We ran HSE06-D3(BJ) on r²SCAN+rVV10 geometries on a bilayer of α-In2Se3-type Ga2S3 (fourfold side down) midway between AbBcA BcCaB and AbBcA CaAbC stacking (bottom-up stacking notation, uppercase anions) (remark: not checked against measurements; sensitive to the layer spacing, which this method didn't relax) and found that its energy relative to AbBcA BcCaB stacking is 22.46 meV per unit cell.

When an oxygen divacancy in β-Ga2O3 (space group C2/m) (O sites with 3 Ga ligands, mean bond length 1.91 Å, and 3 Ga ligands, mean bond length 1.87 Å, net spin moment 1 μB when the charge is +3 and 0 μB when it is +2, metastable geometry at charge +3) is calculated with HSE06 (remark: one charge is never the lowest (negative U); the pair isn't bound at some charges; such barriers missed their lab check, and real ones can be far lower), the Marcus capture barrier (electron capture at charge +3) is 0.73 eV.

We ran r2SCAN on S on a lattice site in C (space group Fd-3m) (charge state 0) (remark: such values missed their lab check) and found that its initial-state C 1s binding-energy shift from the perfect crystal (mean over 2 atoms 1.7 Å from the defect's centre, the lower in value of 2 sorts there) is -0.88 eV, its initial-state C 1s binding-energy shift from the perfect crystal (mean over 2 atoms 1.7 Å from the defect's centre, the higher in value of 2 sorts there) is 0.56 eV, its initial-state C 1s binding-energy shift from the perfect crystal (mean over 4 atoms 2.4 Å from the defect's centre) is 0.05 eV, its initial-state C 1s binding-energy shift from the perfect crystal (mean over 2 atoms 2.6 Å from the defect's centre) is 0.19 eV, its initial-state C 1s binding-energy shift from the perfect crystal (one atom 2.7 Å from the defect's centre, the lower in value of 2 sorts there) is -0.35 eV and its initial-state C 1s binding-energy shift from the perfect crystal (mean over 4 atoms 2.7 Å from the defect's centre, the higher in value of 2 sorts there) is 0.37 eV.

We ran ωB97M-V//ωB97X-D3(BJ) on RuF(CO)4⁺ formation from gas-phase RuF2(CO)4 (e⁻ + RuF2(CO)4 → RuF(CO)4⁺ + F + 2e⁻) (remark: not checked against measurements) and found that its thermochemical threshold energy at 0 K is 11.45 eV.

When oxygen interstitial defect in amorphous In-Ga-Zn oxide of metal composition In:Ga:Zn = 3:1:1 (at a site where it rests at charge 0 as a peroxide ion, with O bonded to Ga at 1.95 Å, Zn at 2.14 Å, In at 2.30 Å, and O bonded to Zn at 2.09 Å, In at 2.26 Å, In at 2.43 Å) is calculated with DD-PBE0 (remark: a learned potential made the glass; not checked against measurements, and a related check on crystals missed; a single hole may be bound too weakly; one site in one model; includes a lasting rearrangement of the glass), the transition level below conduction band (0/-1) is 0.75 eV, the transition level below conduction band (-1/-2) is 1.53 eV, the transition level above valence band (0/-1) is 2.26 eV and the transition level above valence band (-1/-2) is 1.47 eV.

We ran HSE06 on O-deficient site (V_O) with added H close to the a-HfO2/a-InGa3Zn2O8 interface (distance from interface 1 into the amorphous InGa3Zn2O8: 0.7 Å) (remark: one site in one model; one charge is only metastable; the passivant doesn't stay bonded at the defect; its depth differs with its charge; this method missed its lab check) and found that its transition level above valence band of amorphous InGa3Zn2O8 (+3/+2) is 4.38 eV and its transition level above valence band of amorphous InGa3Zn2O8 (+3/+1) is 3.13 eV.

When the reaction CHCHCHCCH* → CHCHCH* + CHC* on Si-terminated MnP-type RhSi(011) (axes b < a < c) is calculated with rev-vdW-DF2, the C-C distance in the transition state (breaking bond) is 2.19 Å, the magnitude of the transition state's imaginary frequency (rigid slab) is 371 cm-1, the net Bader charge on the adsorbate in the transition state is -2.00 e and the zero-point correction to the forward barrier is -0.09 eV.

When substitutional Sb on the N site (Sb_N) in freestanding monolayer h-BN is calculated with HSE06 (remark: such sites, shapes and spins missed their lab check), the net spin moment (charge +1) is 1 μB, the distance from the Sb atom to its nearest neighbour, B (charge +1) is 2.24 Å, the Bader charge of the Sb atom (charge +1) is 0.28 e, the net spin moment (charge 0) is 0.0 μB, the distance from the Sb atom to its nearest neighbour, B (charge 0) is 2.21 Å and the Bader charge of the Sb atom (charge 0) is 0.18 e.

We ran HSE06 on a-In2O3 containing one excess H2O as molecular water or two hydroxyls (at a site beside a void where it rests at charge 0 as two hydroxyls, with O bonded to In at 2.16 Å, In at 2.29 Å, In at 2.31 Å, and O bonded to In at 2.12 Å, In at 2.24 Å, In at 2.63 Å, Fermi level at the conduction band minimum, against water vapour) (remark: a learned potential made the glass; not checked against measurements, and a related check on crystals missed; without dispersion; one site in one model) and found that its formation energy (charge 0) is -1.47 eV.

When a Zr dopant on an Al site in AlN (global-minimum configuration found for each charge state) is calculated with r2SCAN (remark: not checked against measurements), the lowest principal value of the elastic dipole (positive if it expands the crystal) (charge +1, Fermi level at the valence band top) is 10.0 eV, the middle principal value of the elastic dipole (positive if it expands the crystal) (charge +1, Fermi level at the valence band top) is 10.0 eV and the highest principal value of the elastic dipole (positive if it expands the crystal) (charge +1, Fermi level at the valence band top) is 13.8 eV.

When an In atom (neighbours O at 2.06, 2.07, 2.23 and 2.26 Å; nearest metal In at 2.89 Å; 2.14 Å from the defect) with the most spin in its sphere at an O vacancy (charge +1; the missing O was bonded to 3 In; nearest metals In at 2.1 Å, In at 2.1 Å, In at 2.5 Å, Zn at 2.9 Å and In at 3.3 Å) in amorphous 4:2:3 indium-gallium-zinc oxide is calculated with LAK on r²SCAN geometries (remark: not checked against measurements; a learned potential made the glass; it may ionize in a larger cell; the isotropic part lacks core polarization; this form is never the stable one in HSE06), the isotropic ¹¹⁵In hyperfine coupling is 1852 MHz, the principal ¹¹⁵In hyperfine value (smallest in size) is 1808 MHz, the principal ¹¹⁵In hyperfine value (middle in size) is 1814 MHz and the principal ¹¹⁵In hyperfine value (largest in size) is 1933 MHz.

We ran PBEsol on HSE06 geometries on the divacancy in Ge (at the measured lattice, charge -1, spin 1/2, about Cs symmetry, nucleus: Ge with 3 Ge at 2.48 to 2.50 Å, 3.42 Å from the atom with the most spin) (remark: this charge is never the stable one; another electronic state than HSE06's; may be spin-contaminated) and found that its net spin on the atom (in its Voronoi cell) is 0.009 electrons.

We ran HISS on the complex formed by an Al dopant on a Zn site and a vacant O site in InGaZnO4 (space group P2/m) (cation-ordered cell, O site with 3 In + 1 Zn neighbours and average bond length 2.12 Å, M = 0 μB at charge +3, M = 1 μB at charge +2) (remark: one charge is never the lowest (negative U); the pair isn't bound at some charges; such values missed their lab check) and found that its vertical photoionization energy (electron release from charge +2) is 1.96 eV and its vertical emission energy if radiative (hole capture at charge +2) is 2.08 eV.

We ran r²SCAN-D4//ωB97X-D3(BJ) on the gas-phase dissociative ionization e⁻ + Ru(EtCp)Me(CO)2 → RuMe(CO)2 + EtCp⁺ + 2 e⁻ (remark: not checked against measurements; a ground state's spin is unsure) and found that its thermochemical threshold energy at 0 K is 11.80 eV.

When the breaking of the Si-O bond in a cluster model of SiO2, Si(OH)2F-OSi(OH)3, on reaction with OH⁻ in the aqueous phase (with 3 extra explicit water molecules and 1 M etchant, via an associative route) is calculated with PBE0-D3(BJ)/SMD//B3LYP-D4 (remark: this method missed its lab check; the change with temperature is unreliable), the log10 of the Eyring rate per bond in s⁻¹ (80 °C, 1 mol/L of etchant) is 6.2.

When the complex formed by an Al dopant on a Si site and a C dopant on a Si site in β-Si3N4 (q = 0, S = 1/2, approximately C1 symmetry) is calculated with DD-PBE0 on HSE06 geometries, the net spin on all the Al atoms is 0.00 electrons, the net spin on all the C atoms is 0.00 electrons, the net spin on all the N atoms is 0.98 electrons and the net spin on all the Si atoms is 0.02 electrons.

When the gas-phase dissociative ionization e⁻ + AlMe(NMe2)2 → Al(NMe2)2 + CH3⁺ + 2 e⁻ is calculated with PBE0-D3(BJ)//ωB97X-D3(BJ) (remark: not checked against measurements), the thermochemical threshold energy at 0 K is 13.45 eV.

When the gas-phase dissociative electron attachment e⁻ + OsCp → Os + Cp⁻ is calculated with ωB97M-V//ωB97X-D3(BJ) (remark: not checked against measurements; a structure keeps a stray imaginary mode), the thermochemical threshold energy at 0 K is 1.27 eV.

We ran HSE06 on r²SCAN+rVV10 geometries on a free-standing Hf0.5Zr0.5O2 slab (parent phase: tetragonal P42/nmc, orientation: (112), cation layers: 8) (indices based on a 3.6 × 3.6 × 5.2 Å unit cell, layered Hf/Zr ordering, bare surfaces) (remark: not checked against measurements; the film left that phase as it relaxed, and what it became depends on the search) and found that its excess energy per surface area (mean of both faces, relative to the crystal) is 1.393 J/m², its energy relative to the bulk monoclinic (P21/c) phase is 523.4 meV per cation and its magnitude of the difference between its faces' vacuum levels is 0.01 eV.

We ran scalar-relativistic LDA on a two-atom system of uncharged Cu and La in free space (ΔE = E_pair − ΣE_atom, lowest electronic state identified) (remark: not checked against measurements) and found that its interaction energy (1.3 Å apart) is 35.05 eV, its interaction energy (1.4 Å apart) is 21.31 eV, its interaction energy (1.5 Å apart) is 12.47 eV, its interaction energy (1.6 Å apart) is 6.795 eV, its interaction energy (1.8 Å apart) is 0.884 eV and its interaction energy (2 Å apart) is -1.468 eV.

We ran rev-vdW-DF2 on adsorbed MoO2(CH3)I on Mo(110) and found that its shortest bond from adsorbate Mo to surface Mo is 2.44 Å, its shortest bond from adsorbate C to surface Mo is 2.31 Å, its shortest bond from adsorbate H to surface Mo is 2.15 Å, its shortest bond from adsorbate I to surface Mo is 2.92 Å, its shortest bond from adsorbate O to surface Mo is 2.06 Å and its Mo-C bond length within the adsorbate is 2.45 Å.

When O on C's site next to interstitial O in 4H-SiC (space group P63mc) (4H polytype, charge +2, Cs symmetry, atom: the defect's O nearest to Si, with 3 Si and 1 O as neighbours) is calculated with r2SCAN, the on-site force constant (stiffest axis, with all other atoms held) is 22.0 eV/Å², the on-site force constant (middle axis, with all other atoms held) is 19.1 eV/Å² and the on-site force constant (softest axis, with all other atoms held) is 8.40 eV/Å².

We ran optB88-vdW//rev-vdW-DF2 on AlCl2F(ads) → AlClF(ads) + Cl(ads) on Al-terminated Al3Ta(110) (remark: this method puts whole depositions too far uphill) and found that its reaction energy (each species adsorbed separately) is 0.59 eV.

We ran HSE06+rVV10 on r²SCAN+rVV10 geometries on one Ni atom on suspended single-layer 1H-MoS2 with a vacancy cluster of one Mo plus its six nearest-neighbour S atoms (adatom binding site, substrate supercell of 74 atoms) and found that its highest filled level relative to the vacuum (on the atom's side) is -6.10 eV and its lowest empty level relative to the vacuum (on the atom's side) is -5.47 eV.